DFT results

At the PBEsol level, KLi2As (Pmmn) shows a ΔE_f of -0.59 eV/atom.

At the HSE06 level, CsRbAu2Te2Se4 (C2) (+0.5% [100] uniaxial strain) shows a computed electronic band gap of 1.75 eV.

At the PBEsol level, YSc2In3S6 (C2/m) shows a ΔE_f of -1.38 eV/atom.

At the HSE12s level, AlB2-type ScB2 (P6/mmm) (+1.6% biaxial strain in the (0001) plane) shows a min. optical phonon freq. at Γ (imag. as negative) of 416.0 cm⁻¹.

At the r2SCAN level, Mg2IrPtCu4 (I4/mmm) shows a min. optical phonon freq. at Γ (imag. as negative) of 68.51 cm⁻¹.

According to LDA, NaAgHgSiSeTe3 (P1) has a ΔE_f of -0.25 eV/atom.

According to r2SCAN, Ti3Cu2Pd (P4/mmm) (keeping the Ti3Ir2Pd lattice) has a ρ_0 × λ (∥ c) of 22.15 10⁻¹⁶ Ω m².

According to rev-vdW-DF2, WMo2Se2Te4 (P-6m2) ((0001) in-plane biaxial strain of -3%) has a computed smallest direct gap of 0.966 eV.